Calculated properties

Q: What does DFT (PBEsol) give for Al7As4Sb3 (space group R3m)?
A: The directionally averaged hole effective mass (harmonic mean) is 0.258 mₑ, the shear modulus (VRH average) is 33.83 GPa, the isotropic Young's modulus in the Voigt–Reuss–Hill (VRH) scheme is 85.92 GPa, the elastic stiffness constant C11 is 112.7 GPa and the elastic stiffness constant C12 is 38.74 GPa.

Q: What does TM give for Pb3Sn2SeTe4 (space group R-3m) (remark: doubtful: the gap is so narrow that the bands may be inverted)?
A: The directionally averaged hole effective mass (harmonic mean) is 0.086 mₑ.

Q: What does r2SCAN meta-GGA give for CsRbPb2Cl6 (space group Pmn21)?
A: The directionally averaged hole effective mass (harmonic mean) is 1.782 mₑ, the shear modulus (VRH average) is 8.49 GPa, the isotropic Young's modulus in the Voigt–Reuss–Hill (VRH) scheme is 22.01 GPa, the Poisson's ratio from the Hill-averaged bulk and shear moduli is 0.297 and the vL (polycrystal) is 2.610 km/s.

Task: estimate the r2SCAN meta-GGA result for Li4ZnN2 (space group R-3m).
Answer: directionally averaged hole effective mass (harmonic mean) 1.218 mₑ

Task: estimate the DFT (PBEsol) result for SbAs3N4O4 (space group P1).
Answer: directionally averaged hole effective mass (harmonic mean) 2.158 mₑ, shear modulus (VRH average) 20.45 GPa, isotropic Young's modulus in the Voigt–Reuss–Hill (VRH) scheme 51.10 GPa, largest normal-mode wavenumber at the simulation cell's Brillouin-zone center 945.1 1/cm, mixing energy relative to SbNO and AsNO in the Cc structure 0.910 meV atom⁻¹ and Poisson's ratio from the Hill-averaged bulk and shear moduli 0.250

Task: estimate the r2SCAN meta-GGA result for Ba2SrB2O6 (space group R-3m) (remark: doubtful).
Answer: directionally averaged hole effective mass (harmonic mean) 1.771 mₑ

Task: estimate the DFT (PBEsol) result for BaAu2SiO3Se (space group P1).
Answer: directionally averaged hole effective mass (harmonic mean) 0.619 mₑ, shear modulus (VRH average) 14.12 GPa, isotropic Young's modulus in the Voigt–Reuss–Hill (VRH) scheme 37.74 GPa, Poisson's ratio from the Hill-averaged bulk and shear moduli 0.337 and vL (polycrystal) 2.772 km/s

Task: estimate the TASK result for In4P3Sb (space group P-43m).
Answer: directionally averaged hole effective mass (harmonic mean) 0.158 mₑ